Computed values

Hf-substituted perovskite SrZrO₃ (4 Hf on Zr sites per 8 formula units) (single quasirandom atomic arrangement, relaxed to σij = 0) was studied in GGA-PBEsol (remark: not checked against measurements), where its total energy minus the combined energy of 0.5 SrZrO₃ and 0.5 SrHfO₃, each in the perovskite structure equals 0.8 meV per formula unit.